First-principles data

Within r²SCAN, the (100) surface of YRhAu2 (space group I4/mmm) (8.0 Å film) is found to have a DOS within ~0.2 eV of E<sub>F</sub> of 0.505 states/eV per atom.